aluminum nitride (No. 186), WZ structure, constant hydrostatic P = 4 GPa, (0001)[1-100] shear loading, other σ_ij relaxed, stress and strain referenced to the unsheared crystal at P by DFT-r2SCAN → min. Al-N distance at max. stress (neighbors defined at zero strain) 1.85 angstrom, length of the longest original Al–N bond at the stress maximum 1.96 angstrom